{"formula": "diamond cubic silicon", "sg": "Fd-3m", "case": "nitrogen substitutional paired with nickel at an interstitial site, μ_tot(q = +1) = 0 μB, μ_tot(q = 0) = 1 μB, q = 0 in a metastable atomic configuration", "xc": "DD-r²SCAN", "remark": "such values missed their lab check", "lattice relaxation energy in charge state +1, starting from the relaxed structure of charge state 0 [eV]": 0.27, "HR factor, q = +1, starting at the q = 0 geometry": 16, "accepting-mode phonon energy ħΩ for charge state +1, along the +1/0 configuration coordinate [meV]": 16, "lattice relaxation energy in charge state 0, starting from the relaxed structure of charge state +1 [eV]": 0.20, "HR factor, q = 0, starting at the q = +1 geometry": 13, "accepting-mode phonon energy ħΩ for charge state 0, along the +1/0 configuration coordinate [meV]": 16}
{"formula": "4H-SiC", "sg": "P63mc", "case": "interstitial Ru, net spin 1 μB at charge -1 and 0 μB at charge -2", "xc": "r²SCAN", "remark": "such values missed their lab check", "lattice relaxation energy in charge state -1, starting from the relaxed structure of charge state -2 [eV]": 0.50, "HR factor, q = -1, starting at the q = -2 geometry": 17, "accepting-mode phonon energy ħΩ for charge state -1, along the -1/-2 configuration coordinate [meV]": 26, "lattice relaxation energy in charge state -2, starting from the relaxed structure of charge state -1 [eV]": 0.53, "HR factor, q = -2, starting at the q = -1 geometry": 14, "accepting-mode phonon energy ħΩ for charge state -2, along the -1/-2 configuration coordinate [meV]": 34}